Computed values

## RuCoBr6 (space group #162)
LDA results
remark: doubtful: the smearing may have much effect on the result
net magnetic moment μ: 0.11 μ_B/atom

## CuIn2O4 (space group #227)
PBEsol results
net magnetic moment μ: 0.14 μ_B/atom

## FeNiB (space group #69)
LDA results
net magnetic moment μ: 0.48 μ_B/atom

## FePt2 (space group #164), lattice fixed to that of FeCo2
MS2 results
net magnetic moment μ: 1.04 μ_B/atom

## CoCu (space group #194), +1.5% (0001) biaxial strain
AM05 results
net magnetic moment μ: 0.76 μ_B/atom

## FeNi5 (space group P-3m1), -2.4% uniaxial strain along [0001]
PBE results
net magnetic moment μ: 0.94 μ_B/atom

## RhNiCu (space group #107), +1% (001) biaxial strain
LDA results
net magnetic moment μ: 0.27 μ_B/atom

## CrVMoN3 (space group #156), P = 4.5 GPa
PBE results
remark: doubtful
net magnetic moment μ: 0.20 μ_B/atom

## Ba2ZrMnO6 (space group #225)
PBE+U results
net magnetic moment μ: 0.00 μ_B/atom

## Li2NiW2O8 (space group #2)
PBEsol results
net magnetic moment μ: 0.15 μ_B/atom

## Co (space group Fm-3m)
PBEsol results
net magnetic moment μ: 1.62 μ_B/atom
experiment: saturation moment per atom 1.7 μB (close-packed cubic)

## ordered CuMnAs0.5Sb0.5 (space group #99)
PW91 results
remark: not the ground state
net magnetic moment μ: 1.25 μ_B/atom

## RhCo (space group #166)
PBE results
net magnetic moment μ: 1.15 μ_B/atom

## L21 Ru2FeSn, +2.4% (001) biaxial strain
WC results
net magnetic moment μ: 1.04 μ_B/atom
experiment: unstrained Ru2FeSn (Heusler, Fm-3m): saturation moment per atom 0.825 μB (77 K, in a field of 7 kOe)

## ScLaBiFeO6 (space group #146), ε_[0001] = +1.5%, uniaxial
r2SCAN+rVV10 results
remark: not the ground state
net magnetic moment μ: 0.50 μ_B/atom

## La2NiTiO6 (space group #123)
RPBE results
remark: doubtful
net magnetic moment μ: 0.06 μ_B/atom